chalcopyrite-type LiPN2 (-1.5% biaxial strain in the (001) plane, other dimensions held) was studied in PBE, where its lowest q = 0 optical phonon frequency ν_opt (minus sign if imaginary) equals 338.3 cm^-1.
Within LDA, a two-dimensional structure of S2 Ti1 (on the lattice of TiSe2) is found to have a lowest q = 0 optical phonon frequency ν_opt (minus sign if imaginary) of 86.12 cm^-1.
NiAg9 in P-6m2 was studied in EAM (force field), where its lowest q = 0 optical phonon frequency ν_opt (minus sign if imaginary) equals 21.18 cm^-1.
rhombohedral ordered Hg0.5Zn0.5S in R3m, No. 160 was studied in PET-OMAD-S (machine-learned potential), where its lowest q = 0 optical phonon frequency ν_opt (minus sign if imaginary) equals 39.56 cm^-1.